formula	case	theory	remark	mean H-O ICOHP (added H bonded to 1 O) [eV]	mean H-O bond order ICOBI (added H bonded to 1 O)
rearranged form of fluorinated α-Al2O3(1-102), with terminal F and bridging F, after adsorbing 6.6 HF per nm²	surface area of 1.22 nm² per cell	r2SCAN+rVV10	a rebuilt layer, which a real surface needn't reach; from a provisional projection	-9.13	0.74
(001) surface of monoclinic WO3, bare at first, then loaded with 3.7 HBr per nm²	surface area of 1.08 nm² per cell	r2SCAN+rVV10	from a provisional projection	-8.49	0.66